First-principles data

1. Ge₃N₄ (P31c), +1.2% biaxial strain in the (11-20) plane: r²SCAN atomic volume 12.6 Å3/atom
2. IrRhCdAl (F4̄3m): GGA-PBEsol atomic volume 14.8 Å3/atom
3. CaNi₂LiZn₂ (P3̄m1): MACE-MPA-0 (machine-learned potential) atomic volume 16.7 Å3/atom
4. Au₃Ag (Pmm2): r²SCAN atomic volume 17.5 Å3/atom
5. ordered InP₀.₅Sb₀.₅ (P3m1): GGA-PBEsol atomic volume 29.8 Å3/atom
6. CaHN (Pnma): LDA atomic volume 10.8 Å3/atom
7. TaW2CN2 (Cm): HSEsol atomic volume 10.2 Å3/atom
8. Cd₄MgZnSe₅Te (Cm), -1% biaxial strain in the (001) plane: PET-OMat-S (machine-learned potential) atomic volume 29.1 Å3/atom